According to mBEEF, montroydite (HgO) (remark: doubtful: it includes the strain energy of another functional's geometry) has a formation energy per atom of -0.35 eV per atom. In the lab, it shows a formation enthalpy of -21.71 kcal/mol (montroydite, red form).
According to BEEF-vdW, Sc5Pd4Zn (P4/mmm, no. 123) (remark: doubtful: it includes the strain energy of another functional's geometry) has a formation energy per atom of -0.76 eV per atom.
At the MS1 level, MgHfIr2 (Fm-3m, no. 225) (remark: doubtful: it includes the strain energy of another functional's geometry) shows a formation energy per atom of -0.81 eV per atom.
According to HSE06+D3(BJ), MoNbSe4 (Pmma, no. 51) has a formation energy per atom of -0.85 eV per atom.
According to r²SCAN, HfZrMo4O16 (C2, no. 5) has a formation energy per atom of -2.60 eV per atom.
At the HSE06 level, Ba2LaRh (P4/nmm, no. 129) (remark: doubtful: it includes the strain energy of another functional's geometry) shows a formation energy per atom of -0.42 eV per atom.
At the HSE06 level, Ag4Al3 (R3m) (remark: doubtful: it includes the strain energy of another functional's geometry) shows a formation energy per atom of -0.04 eV per atom.
According to HSE06, Pd2CoNi3Sn8 (P1, no. 1) has a formation energy per atom of -0.28 eV per atom.
At the HSE06 level, Ti5Si (Cmmm) (remark: doubtful: it includes the strain energy of another functional's geometry) shows a formation energy per atom of -0.28 eV per atom.
According to SevenNet-0 (machine-learned potential), Hf4NO (P21/c, no. 14) has a formation energy per atom of -1.45 eV per atom.
At the r²SCAN level, Au2ZnGeS4 (Pmn21, no. 31) shows a formation energy per atom of -0.32 eV per atom.
At the PET-MAD-S 1.6 (machine-learned potential) level, Os3Pd4 (C2/m, no. 12) shows a formation energy per atom of 0.23 eV per atom.
According to HSE06, Nb3IrPt2 (P4/mmm, no. 123) (remark: doubtful: it includes the strain energy of another functional's geometry) has a formation energy per atom of -0.75 eV per atom.
According to r2SCAN-L, Ag2CdGeSeTe3 (Cm) (remark: doubtful: it includes the strain energy of another functional's geometry) has a formation energy per atom of -0.22 eV per atom.
According to SevenNet-l3i5 (machine-learned potential), Au4Ag3CdIn (Cm) has a formation energy per atom of -0.13 eV per atom.
At the r2SCAN+rVV10 level, InAlPSb (P3m1) (remark: doubtful: it includes the strain energy of another functional's geometry) shows a formation energy per atom of -0.24 eV per atom.
At the r²SCAN level, Ti6Co5Ir (Immm, no. 71) shows a formation energy per atom of -0.54 eV per atom.
According to vdW-DF-C09, Pb4Zr3TiO12 (Cm, no. 8) (remark: doubtful: it includes the strain energy of another functional's geometry) has a formation energy per atom of -2.70 eV per atom.
According to r2SCAN-L, InGa3Al8As12 (Cm, no. 8) (remark: doubtful: it includes the strain energy of another functional's geometry) has a formation energy per atom of -0.53 eV per atom.
At the vdW-DF3-opt2 level, ZnPbF6 (R-3, no. 148) (remark: doubtful: it includes the strain energy of another functional's geometry) shows a formation energy per atom of -2.12 eV per atom.
According to MACE-MPA-0 (machine-learned potential), Ti4Ru2NiPtBi4 (I-4, no. 82) has a formation energy per atom of -0.31 eV per atom.
At the rVV10 level, a 2D sheet of ScTaO4 (P2/m, no. 10) (1-layer) shows a formation energy per atom of -3.09 eV per atom.
According to vdW-DF-cx, MgZr2Mo (P4/mmm, no. 123) (remark: doubtful: it includes the strain energy of another functional's geometry) has a formation energy per atom of 0.00 eV per atom.
According to MACE-MPA-0 (machine-learned potential), Mg7Pd2Ag (P3m1, no. 156) has a formation energy per atom of -0.31 eV per atom.
According to PET-MAD-S 1.6 (machine-learned potential), Ti3MoPt (Cmcm, no. 63) has a formation energy per atom of -0.57 eV per atom.
At the rev-vdW-DF2 level, Zr3TiSe8 (P-3m1, no. 164) shows a formation energy per atom of -1.30 eV per atom.
According to r2SCAN+SOC, Sr2Sn2Bi (Cmmm) (remark: doubtful: it includes the strain energy of another functional's geometry) has a formation energy per atom of -0.70 eV per atom.
At the LDA level, Sn5SiN8 (R-3m, no. 166) (remark: doubtful: it includes the strain energy of another functional's geometry) shows a formation energy per atom of -0.27 eV per atom.
At the r²SCAN level, Sr2Ti2AsSbOF2 (I4mm, no. 107) shows a formation energy per atom of -2.56 eV per atom.
At the HSE06 level, HfZr2Ni4Ge2Si2 (Immm, no. 71) shows a formation energy per atom of -0.87 eV per atom.
According to PBEsol, Sc4SbTeSe2 (P2/m, no. 10) has a formation energy per atom of -1.39 eV per atom.
According to PBEsol, FeRuRh8Ni2 (Cm, no. 8) has a formation energy per atom of 0.04 eV per atom.